DFT results

| Compound | Space group | System | Theory | Result |
|---|---|---|---|---|
| monoclinic AuCuNi | C2/m, No. 12 | gold-197 Mössbauer spectra | r2SCAN meta-GGA | Au quadrupole splitting 0.93 mm/s; principal EFG component V_zz at the Au site 8.74 ×10²¹ V/m²; EFG asymmetry parameter η at the Au site 0.12 |
| WIr2Pt4 | C2/m | 193Ir Mössbauer spectrum | r2SCAN meta-GGA | Ir quadrupole splitting -1.23 mm/s; principal EFG component V_zz at the Ir site -7.97 ×10²¹ V/m²; EFG asymmetry parameter η at the Ir site 0.15 |